DFT results

With PBE+D3(BJ), we obtain for trigonal W₃MoS₃Se₅ (P3m1, #156) a calculated band gap of 0.41 eV.

Calculations on orthorhombic ZrMoIr₂Si₂ (Pmc2₁, #26) (at 8 GPa) with DFT (PBEsol) yield a density of electronic states g(E) within roughly 0.4 eV on either side of the Fermi level of 0.478 states/eV per atom.